formula & space group & case & theory & remark & result \\
\hline
amorphous Ga-Zn oxide (Ga:Zn = 1:1) & - & O atom (bonded to 1 Ga and 2 Zn; 3.72 Å from the defect) at interstitial H (charge -1; as a hydroxyl; nearest metals Zn at 2.3 Å, Zn at 2.5 Å, Zn at 2.6 Å, Zn at 2.6 Å and Ga at 2.8 Å) & r²SCAN & not checked against measurements; a learned potential made the glass; metals trap two of the electrons; without the cell's charged background, about 0.2 eV higher per unit of positive charge; with the core hole its sign may differ & initial-state contribution to the O 1s binding energy shift from the average over O atoms in the defect-free film -0.30 eV; change in the atom's initial-state O 1s binding energy on introducing the defect -0.01 eV \\
hydroxylated monoclinic HfO$_{2}$($\bar{1}$11) surface bearing 2.3 terminal OH and 2.3 bridging OH per nm² & - & reaction OH* + EtOH → OEt* + H2O (surface group's replacement), 1.31 nm² cell & r²SCAN+rVV10 & not checked against measurements & ΔE$_{ads}$ of the pre-reaction complex (negative when bound) -1.52 eV; net energy change from isolated reactants to isolated products -0.06 eV; reaction energy from separated reactants to separated products at the most favorable site found -0.16 eV; energy of the adsorbed products relative to the separated reactants, prior to desorption -1.23 eV; volatile by-product desorption energy 1.17 eV \\
a-InGaO (In:Ga = 1:2) & - & Ga atom (bonded to 5 O; 3.92 Å from the defect) at interstitial H (charge -1; as a hydroxyl; nearest metals Ga at 2.5 Å, Ga at 2.6 Å, In at 2.7 Å, In at 3.2 Å and Ga at 3.2 Å) & r²SCAN & not checked against measurements; a learned potential made the glass; metals trap two of the electrons, and in HSE06 such forms are almost never as stable as charge +1; without the cell's charged background, about 0.2 eV higher per unit of positive charge; with the core hole its sign may differ & initial-state contribution to the Ga 1s binding energy shift from the average over Ga atoms in the defect-free film -0.04 eV; change in the atom's initial-state Ga 1s binding energy on introducing the defect 0.02 eV \\
bare tetragonal SrTiO3(001), SrO-ended & - & ordered monolayer of the sulfonic acid C6H6O3S (R-SO3H → RSO3* + H*, R = phenyl, H* on a surface anion), 4.95 molecules per nm², 3 per cell & optB88-vdW on rev-vdW-DF2 geometries & not checked against measurements; includes a rearrangement of the surface & reaction energy per molecule relative to the uncoated surface and gas-phase molecules (negative = favorable) -2.99 eV \\
interfacial Li in the Cu(111)/N-TiN(111) coincidence interface (N-terminated TiN) & - & one solute atom per 0.66 nm², matched at 4:3 surface cells, rotated by 30°, TiN strained by -2.4% and -2.4% & r²SCAN & not checked against measurements; an idealized interface, with no sites tried inside the TiN & minimum segregation energy over all sites, relative to a substitutional site in bulk Cu (negative if bound) -1.12 eV \\
dissociation of adsorbed SiH$_{3}$CH$_{3}$ into adsorbed SiH$_{2}$CH$_{3}$ and adsorbed H on Ni-terminated δ-Ni$_{2}$Si(100), axes ordered b < a < c, at a PF$_{3}$ precoverage of 2.9 nm⁻² & - & 1.05 nm² cell & rev-vdW-DF2 & the layer rearranges into a higher form than its reference, and a lower one may exist & Si–H distance in the transition state, breaking bond 2.17 Å; ν$_{imag}$ of the transition state (magnitude, slab frozen) 473 1/cm; Bader charge on the adsorbate in the transition state (net) 0.14 e; ΔE$_{ZPE}$‡ for the forward reaction -0.04 eV \\
clean InP(110) & - & band of the symmetric C-H stretch of CH3 bonded to N (one mode per cell) at the reacting site after the step SiMe3(NMe2) → SiMe3* + NMe2*, 1.5 nm² cell & rev-vdW-DF2 & not checked against measurements; the product may have lower forms & infrared intensity I$_{⊥}$ (per cell, field perpendicular to the surface plane) 0.7 km/mol \\
Ge-Ge bond cleavage in Ge(GeH$_{3}$)(OH)$_{2}$-GeH$_{3}$ (a cluster model of germanium) by HF$_{2}$⁻ in aqueous solution & - & 6 further explicit waters, etchant at 1 mol/L, associative path & ωB97M-V/SMD//B3LYP-D4 & this method missed its lab check; the change with temperature is unreliable; ωB97M-V's barriers for Ge and SiGe are far above those from measured etch rates & ΔG‡ at 80 °C (maximum rise in G from the reactants or any prior minimum) 134.5 kJ/mol; common logarithm of the transition-state theory (TST) rate per bond per second in 1 molar etchant at 80 °C -7.0 \\
the reaction Zr(CH3O)(CH3)* → Zr(CH3O)* + CH3* on Si-terminated ZrSi2(021) (axes c < a < b) & - & - & RPBE//rev-vdW-DF2 & - & E$_{TS}$ − E$_{IS}$, with the adsorbed reactant as initial state 0.16 eV \\
(111) CdF$_{2}$ & - & ligand transfer F* + TiCl4 → Cl* + TiFCl3, which hands Cl to a top Cd atom (originally bonded to 7 F), 1.50 nm² cell & r²SCAN+rVV10 & - & Bader charge of the reacting F atom at the transition state -0.68 e; Bader charge of the reacting Ti atom at the transition state 2.15 e; Bader charge of the reacting Cl atom at the transition state -0.62 e \\
2H-WSe$_{2}$ & P6$_{3}$/mmc & Re–N defect pair ($\mathrm{Re_{W}}$–$\mathrm{N_{Se}}$), 2H polytype, at the measured lattice, charge 0, Cs symmetry, local vibrational mode: the 4th highest of 4, mostly of atoms other than the defect's N, in a phonon gap & r²SCAN & - & kinetic energy fraction of the mode localized on the larger contributor of the 2 W neighbors at 2.01 Å from the defect N 0.23; kinetic energy fraction of the mode localized on the smaller contributor of the 2 W neighbors at 2.01 Å from the defect N 0.20; fraction of the mode's kinetic energy on a Re atom 2.04 Å from the defect's N atom 0.18; fraction of the mode's kinetic energy on a nearby Se atom 0.06 \\
HfZrO4 & Pc & Ga on Hf's site next to N on O's site, polar orthorhombic phase, Hf and Zr in alternate (001) planes, charge -1, spin 1/2, on the O site with 2 Hf and 1 Zr at a mean 2.11 Å, about C1 symmetry, nucleus: N with 1 Ga at 1.95 Å, 1 Hf at 2.22 Å and 1 Zr at 2.25 Å, part of the defect and with the most spin & HSE & this charge is never the stable one & ¹⁴N HFC principal value A$_{ii}$ (lowest in magnitude) -13.9 MHz; ¹⁴N HFC principal value A$_{ii}$ (second largest in magnitude) -14.1 MHz; largest-magnitude principal component of the nitrogen-14 hyperfine interaction 101 MHz; core contribution to A$_{iso}$(¹⁴N) -39.4 MHz \\
rearranged form of amorphous Si3N4 with NH2 and NH & - & one impact of a neutral 25 eV Cl atom, incident along the normal, on a line that passes 1.12 Å from N 4.2 Å below the top and 0.41 Å from Si 5.2 Å below the top, slab at 0 K & r²SCAN molecular dynamics & one trajectory, not a mean; a learned potential made the glass & largest depth attained by Cl along the inward normal from the uppermost host atom (negative above it) 4.43 Å; nearest approach of the impinging particle to any hydrogen atom 1.79 Å; nearest approach of the impinging particle to any nitrogen atom 1.64 Å; nearest approach of the impinging particle to any silicon atom 1.63 Å; maximum E$_{recoil}$ over all Si atoms of the slab 3.64 eV; maximum E$_{recoil}$ over all N atoms of the slab 3.86 eV \\
WO$_{3}$ & P2$_{1}$/c & Re substituting for W & HSE & not converged with the cell's size; a lower state may be missing; a charge may not be stable & zero-phonon line for hole capture in charge state 0 2.57 eV; reorganization energy for hole capture by the q = 0 defect 0.82 eV; average vibrational quantum for hole capture by a center of charge 0 80 meV; Huang–Rhys factor (lower bound) for hole capture in the 0 charge state 10.1; classical energy barrier for hole capture by multiphonon emission at charge 0 0.95 eV; peak emission energy E$_{em}$ for hole capture at charge 0 (if radiative) 1.76 eV \\
In-Ga-Zn oxide (amorphous, 5:1:3 metal atomic ratio) & - & O atom (bonded to 4 In; 3.72 Å from the defect) at interstitial H (charge -1; as H on metal; nearest metals In at 1.8 Å, In at 2.0 Å, Zn at 2.5 Å, Zn at 2.7 Å and In at 2.9 Å) & LAK on r²SCAN geometries & such values missed their lab check; a learned potential made the glass; usually not the lowest form at this charge & ¹⁷O QCC (C_Q) -2.49 MHz \\
lone Co adatom on two epitaxial Ru monolayers strained to the in-plane lattice of the underlying Rh(111) & - & - & RPBE & not checked against measurements; the added element's arrangement is assumed & surface migration energy by the hopping mechanism, easiest direction 0.255 eV \\
CoCl$_{2}$(10$\bar{1}$4) with one added CoCl$_{2}$ unit & - & reaction Co* + 2 Cl* + NH3(g) → CoCl2(NH3)(g) at the added Co atom (originally bonded to 4 Cl), 1.49 nm² cell & rev-vdW-DF2//r²SCAN+rVV10 & not checked against measurements & net reaction energy per atom removed 0.13 eV \\
a-InGaO (In:Ga = 1:5) & - & Ga atom (bonded to 4 O; to 5 O without the defect; 2.13 Å from the defect) at an O vacancy holding two H (charge +2; as one H on metal and a hydroxyl; the missing O was bonded to 3 Ga; nearest metals Ga at 1.8 Å, Ga at 2.1 Å, Ga at 2.1 Å, Ga at 3.1 Å and Ga at 3.6 Å) & r²SCAN & such values missed their lab check; a learned potential made the glass & gallium-71 quadrupolar coupling C_Q 37.9 MHz; η (EFG) 0.13 \\
monoclinic ZrO$_{2}$ & - & Y–Ta defect pair ($\mathrm{Y_{Zr}}$–$\mathrm{Ta_{Zr}}$), charge +1, spin 1/2, about C1 symmetry, nucleus: O with 3 Zr at 2.07 to 2.18 Å, 2.68 Å from the atom with the most spin & HSE & - & principal component of A(¹⁷O) with the smallest absolute value 0.44 MHz; ¹⁷O HFC principal value A$_{ii}$ (second largest in magnitude) 0.60 MHz; ¹⁷O A-tensor eigenvalue of largest magnitude -30.7 MHz; core correction A$_{1c}$ to the ¹⁷O Fermi-contact hyperfine coupling 8.78 MHz \\
Si–O bond cleavage in water of the SiON model cluster Si(NH$_{2}$)$_{3}$–OSiH$_{3}$ by HF with added HCl & - & 3 further explicit waters, etchant at 1 mol/L, its parts already together, associative path & LC-ωPBE-D3(BJ)/SMD//B3LYP-D4 & this method missed its lab check & G$_{rel}$ of the reactant complex (RC) at 25 °C, with the infinitely separated reactants set to zero -41.7 kJ/mol; Gibbs energy of activation Δ‡G for TS1 measured from the isolated reactants (formation of the Si-F bond, 25 °C) -21.2 kJ/mol; Gibbs free energy at 25 °C of adduct intermediate Int1 referenced to the infinitely separated reactants -107.3 kJ/mol; G$_{rel}$(TS2) at 25 °C (Si–O bond making, isolated reactants = 0) -75.4 kJ/mol; second-intermediate free energy referenced to the free reactants (adduct, 25 °C) -88.8 kJ/mol; ΔG(INT3, adduct) vs. separated reactants at 25 °C -82.2 kJ/mol \\
otherwise clean GaN(10-10), with one Si atom in the nearest like top site that isn't bonded to the site & - & reaction H* + H* → H2(g) (recombinative desorption) at two bonded surface atoms (Ga-H and N-H), 1.32 nm² cell & r²SCAN+rVV10 & - & zero-point energy correction to the activation energy -0.15 eV; zero-point energy correction to the reaction energy to the separated products -0.24 eV \\
acid-assisted Si–F hydrolysis of Si(OH)$_{3}$-F in water (acid: H$_{3}$O⁺) & - & 1 further explicit water, etchant at 1 mol/L, associative path & B3LYP-D4/C-PCM & this method missed its lab check; with so few waters the barrier may be far off & Gibbs free energy increase at 25 °C between the two points that define the ωB97M-V barrier 114.3 kJ/mol \\
bare Ir(111) & - & band of the antisymmetric Co-C stretch of CH bonded to two C and Co (2 modes per cell) at the reacting site after the step CoCp(CO)2 → Co(C5H5)(CO)* + CO*, 1.0 nm² cell & rev-vdW-DF2 & the product may have lower forms & mean bond length ⟨r⟩ of the stretching bonds 2.089 Å \\
TS1 (Ga(OH)F(H$_{2}$O)-NHGa(OH)$_{2}$(H$_{2}$O) + HF, Ga–N cleavage, GaN cluster model, aq.) & - & 3 further explicit waters, etchant at 1 mol/L, a path on which the metal first binds the new group; at this point: Ga-F forms & ωB97M-V/SMD//B3LYP-D4 & - & Ga-N Wiberg bond order (bond to the leaving group) 0.56; IAO partial charge of the central Ga 1.40 e; leaving-nitrogen IAO charge -0.95 e; Wiberg bond index of the forming Ga–F bond 0.09 \\
Ta(110) with 3.3 Br per nm² on its terrace & - & etch step *TaBr + *Br → TaBr2(g) (the Ta is an adatom, and takes Br from the terrace), 1.23 nm² cell & transition-state theory on RPBE//r²SCAN+rVV10 & not checked against measurements; its electronic state is in doubt; the products lie above the transition state; the saddle may be that of another motion & base-10 logarithm of the rate constant over the barrier, in s⁻¹, at 25 °C 4.6; base-10 logarithm of the rate constant over the barrier, in s⁻¹, at 250 °C 8.1; base-10 logarithm of the rate constant over the barrier, in s⁻¹, at 600 °C 10.0 \\
hydroxylated hexagonal La2O3(0001), with 10.0 OH per nm² & - & surface O atom (bonded to H and 2 La, and to Al of the adsorbate; 0.2 Å above the adsorbate-free surface's top heavy atom) beside the adsorbed product of the step O-AlCl2* + H2O → O-AlCl(OH)* + HCl (earlier: AlCl3 monomer binds at O-H and loses Cl as HCl), coverage 0.83 per nm² & PBEsol ΔSCF on r²SCAN+rVV10 geometries & its lab check passed, but had no case like this; one of several forms of this termination; the surface is metastable, as it has a lower form; the substrate's O line converged slowly; the product may have lower forms; a little less sure, as it converged slowly & O 1s binding energy shift relative to the substrate peak 3.37 eV \\
θ-TaN(0001), with a full layer of NH in the places of the next N & - & surface N atom (bonded to H and 3 Ta, and to Ta of the adsorbate; 0.1 Å above the adsorbate-free surface's top heavy atom; one of 2 alike) beside the adsorbed product of the step N-TaCl4* + H → N-TaCl3* + HCl (earlier: TaCl5 binds at N-H and loses Cl as HCl), coverage 1.12 per nm² & r²SCAN ΔSCF on r²SCAN+rVV10 geometries & its lab check passed, but had no case like this; an idealized termination; the program warned about the relaxation's electronic state; the slab is probably too thin, so it may be 0.4 eV off; the product may have lower forms & N 1s BE (vs. E$_{F}$, one-point calibration to experiment) 397.40 eV; N 1s binding energy shift relative to the substrate peak -0.50 eV; initial-state component of the N 1s binding energy shift with respect to the substrate line -0.82 eV; final-state contribution to the N 1s core-level shift relative to the substrate peak 0.32 eV \\
InGaZnO$_{4}$ & P2/m & vacancy–Al defect pair ($\mathrm{V_{Zn}}$–$\mathrm{Al_{Zn}}$), with its cations ordered, net spin 1 μB at charge +2 and 0 μB at charge +1 & HSE & one charge is never the lowest (negative U); such energies were too low in their lab check & vertical emission energy for radiative capture of an electron by the defect in charge state +2 0.42 eV; vertical hole photoionization energy of the defect in charge state +2 2.60 eV \\
the reaction Pt(CH3)2(cod)* + O* → Pt(CH2)(CH3)(cod)* + OH* on Pt(111) & - & cod: 1,5-cyclooctadiene & optB88-vdW//rev-vdW-DF2 & this method puts whole depositions too far uphill; an adsorbate's ring lies on the surface, and has nearly left its metal & reaction energy at infinite separation of the adsorbed species -0.05 eV \\
α-quartz SiO2(0001) with 9.7 F per nm², after adsorbing 1.4 HF per nm² & - & 1.44 nm² cell & r²SCAN+rVV10 & a rebuilt layer, which a real surface needn't reach & mean Bader charge of added H bonded to 1 O 0.59 e; ⟨d(H–O)⟩ for added H bonded to 1 O 0.962 Å \\
reaction SiH$_{2}$I$_{2}$* → SiHI$_{2}$* + H* on Ru/Si-terminated CsCl-type RuSi(110) precovered with 7.2 Cl per nm² & - & 0.97 nm² cell & RPBE//rev-vdW-DF2 & the surface itself rearranges; the layer rearranges into a higher form than its reference, and a lower one may exist; any barrier to entering the layer is left out & saddle-point energy with respect to the gaseous reactant 2.10 eV \\
Re & P6$_{3}$/mmc & - & PBEsol + non-self-consistent spin-orbit coupling on rescaled r²SCAN geometries & not checked against measurements & bulk ballistic conductance per unit area along [1$\bar{1}$00] at 300 K 0.974 ×10¹⁵ S/m² \\